Computed values

TiTa2CN2 (Ama2) by AM05 => theoretical energy band gap 0.0 eV
VHfCSi (Pmn2_1), at the lattice parameters of HfTiCSi by v2-sregTM => theoretical energy band gap 0.0 eV
Sn3Ca2O8 (C2/m), +2% strain along [010], no Poisson relaxation by HSE06 => theoretical energy band gap 4.2 eV
L12 AlNi3, biaxially strained by +3.6% in the (110) plane by PBEsol+DMFT => theoretical energy band gap 0.0 eV; vs observed: unstrained AlNi3 (Cu3Au type, Pm-3m): band gap = 0 eV (a metal, no gap)
MgCd2S3 (P6_3mc) by r2SCAN => theoretical energy band gap 2.1 eV
Zn4CsP3 (P4/mmm), +2.4% strain applied along the [001] axis by WC (remark: doubtful: the gap is so narrow that the bands may be crossed or inverted) => theoretical energy band gap 0.1 eV
AuPd2Zr (I4/mmm), pressure: 10 GPa by HSE06 => theoretical energy band gap 0.0 eV
Hf3TeSe5 (P31m) by HSE12s => theoretical energy band gap 0.9 eV